Simulation summary

decomposition of surface-bound CH3CHCH2 to surface-bound CH2CHCH2 and H on Ir(211) with 7.3 coadsorbed CO per nm², supercell area of 1.09 nm² by RPBE//rev-vdW-DF2 (remark: not checked against measurements; the layer rearranges into a higher form than its reference, and a lower one may exist; the layer rearranges into a lower form than its reference; the layer has a lower arrangement that the search missed) → reaction energy with each species adsorbed separately -0.04 eV
cyclo[CH(O)CHCHCHCH](ads) + O(ads) → cyclo[CCHCH(O)CHCH](ads) + OH(ads) on Rh(100) by r²SCAN+rVV10//rev-vdW-DF2 (remark: not checked against measurements) → reaction energy with each species adsorbed separately 0.42 eV
bare Ge(100), with buckled dimers (p(2×2)), reaction ZrCp(NMe2)3 → Zr(C5H5)(NMe2)2* + NMe2* (dissociative adsorption), 1.28 nm² supercell by r²SCAN+rVV10 (remark: not checked against measurements) → energy of the product relative to the separated reactants -2.09 eV, reaction energy at the most stable site found, from separated reactants to product -2.87 eV
the reaction SiH2Cl2* → SiH2Cl* + Cl* on Si-terminated PtSi(011) (axes b < a < c) precovered with 15.8 Si per nm², 1.58 nm² cell by r²SCAN+rVV10//rev-vdW-DF2 (remark: not checked against measurements; the surface itself rearranges; the layer rearranges into a lower form than its reference; the search may have missed a lower arrangement of the layer) → reaction energy with each species adsorbed separately -1.11 eV
HCOOH* → COOH* + H* on Ru(0001) already carrying 5.9 × 10¹⁴ Cl adatoms/cm², supercell area of 1.02 nm² by r²SCAN+rVV10//rev-vdW-DF2 (remark: not checked against measurements) → reaction energy with each species adsorbed separately -0.28 eV
the reaction CH3CH2CH3* → CH3CH2CH2* + H* on Al-terminated D023-ZrAl3(110) by optB88-vdW//rev-vdW-DF2 (remark: not checked against measurements) → reaction energy with each species adsorbed separately 0.18 eV
the reaction SiF2I* → SiFI* + F* on Si-terminated Mo5Si3(110) by RPBE//rev-vdW-DF2 (remark: not checked against measurements) → reaction energy with each species adsorbed separately -0.06 eV
Hf(NH3)Br4(a) → HfBr4(a) + NH3(a), HfN(100), Hf/N termination by rev-vdW-DF2 (remark: this method puts whole depositions too far uphill) → reaction energy with each species adsorbed separately 0.04 eV
a-MgSiO3, reaction Si-O + HCl → Si-Cl + H-O of one molecule with one Si-O bond, for one 1.55 Å Si–O bond chosen for a low-energy transition state, attacked Si bonded to 4 O, leaving O bonded to 1 Si and 1 Mg with a bond angle of 151° by r²SCAN+rVV10 (remark: this method missed its lab check on reaction energies; a learned potential made the glass; other bonds change too; the search is unsure in glasses with a metal; the molecule falls apart with no barrier; the attacked bond doesn't fully break) → ΔE_rxn (vs. free molecule + empty glass, negative = favourable) 0.29 eV
β-Si3N4(0001) slab with 6.0 NH2 and 6.0 NH surface sites per nm², reaction N-H* + N-InMe2* → (N)2InMe* + CH4 (later ligand exchange; following N-H* + InMe3 → N-InMe2* + CH4; the grafted In is bonded to one N and two NH2 of the surface), cell area 1.50 nm² by rev-vdW-DF2//r²SCAN+rVV10 (remark: not checked against measurements) → reaction energy ΔE with the products at infinite separation -0.30 eV, ΔEr to the adsorbed state, before desorption -0.43 eV, desorption energy of the gas-phase product 0.13 eV
Si0.5Ge0.5(100) (2×1) reconstruction with one Cl on each atom of the dimers, etch step (*Ge)(*Si)(*SiCl)GeCl + Cl(g) → (*Ge)(*SiCl)GeCl2 + *Si• (Cl• breaking the Ge-Si back bond, from the Ge side), at a site where one Ge atom starts bonded to Cl at 2.16, Si at 2.41, Si at 2.47, Ge at 2.44 Å, 1.22 nm² cell by HSE06-D3(BJ)//r²SCAN+rVV10 (remark: not checked against measurements; its electronic state is in doubt; one random arrangement of the alloy; other bonds change too; without the halogen atom's spin-orbit coupling) → E(product) − E(separated reactants) -1.21 eV
adsorbed Si(CH3)2(CHCH2) splitting into adsorbed Si(CH3)(CHCH2) and CH3 on the η2-CuAl(001) slab (Al/Cu-terminated, axes b < c < a) by r²SCAN+rVV10//rev-vdW-DF2 (remark: not checked against measurements) → reaction energy with each species adsorbed separately 0.26 eV